With B3LYP, we obtain for RbLi2CuSe2 (I4mm) a threshold energy for strong absorption (10 per micrometer) of 4.586 eV, a R(589 nm) of 12.78 %, a n at 589 nm of 2.113, an absorption index k at 589 nm of 0.000, a n at 193 nm of 2.724 and an absorption index k at 193 nm of 1.712.
Calculations on Al4Te3SeAt4 (P1, triclinic) with HSE06+D3(BJ) yield a harmonic average of the effective mass of holes over crystal directions of 0.466 mₑ and a ΔH_mix relative to AlSeAt (C2/m) and AlTeAt (C2/m) of 5.191 meV/atom.
With rev-vdW-DF2, we obtain for AlBN2 (Pm, monoclinic) (remark: without LO-TO splitting) a top zone-centre optical mode of 1388 cm⁻¹.
Calculations on CaBi2SO3 (Cm, monoclinic) with GGA-PBEsol yield a transverse acoustic velocity v_T in polycrystalline form of 1.605 km/s and a θ_D^el of 194.0 K.
With DD-RSH-CAM, we obtain for MgCN2 (P63/mmc) a computed direct gap E_g,dir of 6.849 eV.
With rVV10, we obtain for Hf4ZrS9Te (P3m1, trigonal) (+1.5% axial strain in the [11-20] direction) a density of electronic states g(E) within roughly 0.4 eV on either side of the Fermi level of 0.212 states/eV per atom, an elastic strain energy of 1.757 meV/atom and a uniaxial stress σ (positive in tension) of 1.631 GPa.
Calculations on AlSF (P3m1) with rVV10 yield a mean atomic volume of 19.2 A^3/atom.
With r²SCAN, we obtain for RbBiO2 (C2/c, monoclinic) an average distance from Bi to its 4 nearest neighbors of 2.207 Å.
Calculations on TaVGa2 (Amm2, orthorhombic) ((001) plane strained biaxially by -0.8%) with r2SCAN+SOC yield a density of electronic states g(E) within roughly 0.2 eV on either side of the Fermi level of 0.303 states/eV per atom, a mean Fermi velocity ⟨v_F⟩ of 3.625 10⁵ m/s, an elastic strain energy of 1.707 meV/atom and an average in-plane stress (σ_xx + σ_yy)/2 (tensile > 0) of -2.178 GPa.
Calculations on LaPdMnGe2 (I-4m2, tetragonal) with r²SCAN yield a density of electronic states g(E) within roughly 0.2 eV on either side of the Fermi level of 0.313 states/eV per atom, a spin polarization near the Fermi level of 12.40 % and a highest spin magnetic moment among all atomic sites of 3.983 Bohr magnetons.
With B3PW91, we obtain for cuprous chromite (CuCrO2) (Cmcm, orthorhombic) (+1.5% axial strain in the [100] direction) a magnetization M of 0.00 μB per atom.
Calculations on MgIr2Sn2 (P-3m1, trigonal) with PET-OMat-S (machine-learned potential) yield a mean atomic volume of 19.3 A^3/atom.
Calculations on TiSn2S4Se2 (P-3m1, trigonal) with LDA (remark: doubtful: it includes the strain energy of another functional's geometry) yield a formation energy per atom of -0.68 eV/atom.
Calculations on ScZn2Al3 (P6/mmm) with GGA-PBEsol yield an elastic tensor component C33 of 172.2 GPa, an elastic tensor component C44 of 26.10 GPa, a Poisson's ratio (Voigt–Reuss–Hill average) of 0.342, a longitudinal sound speed in the polycrystalline material of 5.410 km/s, a transverse acoustic velocity v_T in polycrystalline form of 2.654 km/s and a θ_D^el of 345.3 K.
With HSE, we obtain for Y3BiO4Se2 (Amm2, orthorhombic) a mean atomic volume of 17.7 A^3/atom.
Calculations on WPd3Cu2 (P4/mmm, tetragonal) with GGA-PBEsol (remark: without LO-TO splitting) yield a top zone-centre optical mode of 240 cm⁻¹.